Ta₂Nb₂VN₅ (space group No. 156) / rSCAN (remark: doubtful: it includes the strain energy of another functional's geometry) / formation energy -1.35 eV atom⁻¹
CuAlF6 (space group R-3) / r²SCAN+D3(BJ)-ATM / formation energy -2.74 eV atom⁻¹
Sn₂PbO₆ (space group No. 8) / DFT (PBEsol) / formation energy -1.40 eV atom⁻¹
perovskite KTaO₃, [001] axis strained uniaxially by +1.2% / r2SCAN meta-GGA (remark: doubtful: two programs disagree under PBEsol) / lowest zone-center optical phonon frequency (negative if imaginary) -150.1 cm⁻¹
SrHfPdAs₂ (space group No. 119) / r²SCAN+rVV10 / formation energy -1.10 eV atom⁻¹
MgAgAs (space group No. 129), at the lattice parameters of MgAgSb / r²SCAN+rVV10 / calculated VBM–CBM gap 0.00 eV
Cs₂PdF₆ (space group No. 164) / r²SCANh / calculated VBM–CBM gap 3.85 eV
NaBa2AgBr6 (space group R3) / r2SCAN meta-GGA / conduction-band effective mass 0.38 m_e
ordered Mg₀.₅Zn₀.₅Te (space group No. 122), -1% (110) biaxial strain / PET-OMAD-S (machine-learned potential) / strain energy E_s 1.245 meV per atom / half-trace of the in-plane stress tensor (compression negative) -0.671 GPa
Rb2Ag2ThS4 (space group C2/m) / DFT (PBEsol) / conduction-band effective mass 0.59 m_e
AlInWO6 (space group P312), +2% biaxial strain in the (10-10) plane / DFT (PBEsol) / strain energy E_s 10.23 meV per atom / half-trace of the in-plane stress tensor (compression negative) 7.627 GPa
Rb2SnH6 (space group P-3m1) / r2SCAN meta-GGA / lowest zone-center optical phonon frequency (negative if imaginary) 69.50 cm⁻¹